Calculated properties

formula, symmetry, system, theory, remark, ionization potential [eV], experimental value
hexagonal Ba1 O1(10-10) surface, P6_3/mmc, t_film = 3.9 Å, HSEsol, -, 3.8, Ba1 O1 (Fm-3m): ionisation energy = 5 eV (photoemission threshold)
trigonal C3 Si2 Ti1(11-20) surface, P3m1, t_film = 7.8 Å, LDA, -, 4.6, -
cubic Ba1 Cs1 H6 Ir1(110) surface, F-43m, t_film = 11.7 Å, WC, -, 4.1, -
Ge1 In1 S3, -, "zinc atom occupying an indium lattice site in a sheet, on 1 of 8 sublattice sites", HSE06, "doubtful: the k-mesh, or the interpolation on it, may be too coarse", 6.6, -